First-principles data

PBE+D3(BJ) gives a neutral sulfur-site vacancy (site 4 of 5) in Mo4S5SeTe2 (space group P3m1) (supercell of 36 atoms) a calculated ε(lowest unoccupied) − ε(highest occupied) of 0.000 eV.
DFT (PBEsol) predicts that AlIn3O6 (space group R3) (remark: doubtful) has a hole conductivity effective mass (directional harmonic mean) of 2.634 mₑ.
DFT (r2SCAN) gives B4TaZn (space group Pmmm) a mean density of states in a window of roughly ±0.4 eV centred on E_F of 0.162 states/eV per atom.
DFT (PBEsol) gives lithium at the germanium position in C4GeSi3 (space group P-43m) (substituted fraction x = 1/4) (remark: doubtful: the moment doesn't fit the electron count, so bands are partly filled on this k-mesh) a net magnetic moment of the simulation cell (spin only) of 1.897 μB and a maximum site-projected spin moment of 0.114 μB.